the reaction SiBrI* → SiI* + Br* on Si-terminated ZrSi2(021) (axes c < a < b) by harmonic transition-state theory on rev-vdW-DF2 (remark: this method missed its lab check on barriers) -> log10 k_fwd (s⁻¹) at 200 °C 11.3, log10 k_fwd (s⁻¹) at 300 °C 11.5, log10 k_fwd (s⁻¹) at 400 °C 11.6, log10 of the reverse rate constant in s⁻¹ at 300 °C, per site at unit coverages 3.2